Task: estimate the DFT-HSE06 result for monoclinic K2Pt(CN)4Cl2 [P2_1/c, no. 14].
Answer: calculated least direct gap 3.97 eV, calculated band gap with spin-orbit coupling 3.97 eV and calculated least direct gap with spin-orbit coupling 3.97 eV

Task: estimate the DFT-r2SCAN result for the 99Ru Mössbauer spectrum of monoclinic Sr3CoRuO6 [C2/c, no. 15].
Answer: isomer shift against Ru metal (Ru) -0.22 mm/s, quadrupole coupling (Ru) 0.82 mm/s, field gradient Vzz (Ru) 10.6 ×10²¹ V/m² and field gradient's asymmetry (Ru) 0.54

Task: estimate the DFT-r2SCAN result for monoclinic Ba4ZnSn [C2/c, no. 15].
Answer: sizes of spin moments (with spin-orbit coupling, Zn) 0.36 μB and net spin moment (with spin-orbit coupling) 0.87 μB per formula unit

Q: What does DFT-r2SCAN give for monoclinic TiPt [P2_1/m, no. 11]?
A: The nearest neighbours (Ti–Pt) is 2.67 Å.

Task: estimate the DFT-r2SCAN result for tetragonal Ti6ZnAl [P4/mmm, no. 123].
Answer: absorption of a small sphere in water (400 to 700 nm) 14 μm²/μm³ and absorption of a small sphere in water (700 to 1350 nm) 4.5 μm²/μm³

Task: estimate the DFT-r2SCAN result for tetragonal Ba4SnTe5 [I4/mmm, no. 139].
Answer: r2SCAN gap without the coupling 1.20 eV

Task: estimate the DFT-r2SCAN result for tetragonal Rh2Pt6Zn [P4_2/mnm, no. 136].
Answer: field gradient Vzz (Rh) 1.93 ×10²¹ V/m², field gradient's asymmetry (Rh) 0.10, field gradient Vzz (Zn) -0.10 ×10²¹ V/m², field gradient's asymmetry (Zn) 0.31, quadrupole coupling size (Zn) 0.291 MHz and highest NQR line (Zn) 0.086 MHz

Task: estimate the r2SCAN shifted to the HSE06 gap result for orthorhombic CsNpWO6 [Imma, no. 74].
Answer: refractive index at long wavelengths 2.16, electronic permittivity 4.65, refractive index at 589 nm 2.35, birefringence at long wavelengths 0.032, birefringence at 589 nm 0.119 and onset of direct absorption at 1 per μm 2.24 eV

Task: estimate the DFT-r2SCAN result for cubic CuCoCr4S8 [F-43m, no. 216].
Answer: mean Bader charge (Cu) 0.63 e, mean Bader charge (Co) 0.95 e, mean Bader charge (Cr) 1.40 e and mean Bader charge (S) -0.90 e

Task: estimate the DFT-r2SCAN result for monoclinic Ca4IrPd [C2/c, no. 15].
Answer: states at the Fermi level per eV per atom of its element (Ca 3d) 0.29, states at the Fermi level per eV per atom of its element (Ir 5d) 0.18 and states at the Fermi level per eV per atom of its element (Pd 4d) 0.060

Q: What does r2SCAN shifted to the HSE06 gap give for orthorhombic Na2CoS2 [Ibam, no. 72]?
A: The onset of direct absorption at 1 per μm is 3.46 eV, the calculated onset above band gap is 0.25 eV, the onset of direct absorption at 10 per μm is 3.48 eV, the direct absorption at 589 nm is 0.00 per μm and the efficiency of an ideal solar cell 0.5 μm thick by direct absorption is 1.3 %.

Q: What does DFT-HSE06 give for monoclinic Cd5V3O(PO4)6 [C2/c, no. 15]?
A: The calculated band gap is 3.25 eV.

Task: estimate the DFT-r2SCAN result for monoclinic Ba4PtSn [C2/c, no. 15].
Answer: plasma frequency 1.44 eV, rms Fermi velocity 2.17 ×10⁵ m/s, resistivity times mean free path 58.3 ×10⁻¹⁶ Ω m², lowest plasma frequency 1.18 eV, highest plasma frequency 1.74 eV and resistivity times mean free path along best axis 45.6 ×10⁻¹⁶ Ω m²

Q: What does r2SCAN+rVV10 give for monoclinic CsSeH [P2_1/m, no. 11]?
A: The nearest neighbours (H–Se) is 1.47 Å and the nearest neighbours (Cs–Se) is 3.75 Å.

Q: What does DFT-r2SCAN give for tetragonal SrAg2O4 [I4_1/a, no. 88]?
A: The field gradient Vzz (Ag) is 3.26 ×10²¹ V/m², the field gradient's asymmetry (Ag) is 0.50, the field gradient Vzz (Sr) is 0.28 ×10²¹ V/m², the field gradient's asymmetry (Sr) is 0.00, the quadrupole coupling size (Sr) is 2.06 MHz and the highest NQR line (Sr) is 0.343 MHz.

Task: estimate the DFT-HSE06 result for Ba4CrTa3O12 [Im-3m].
Answer: calculated gap of one spin 4.49 eV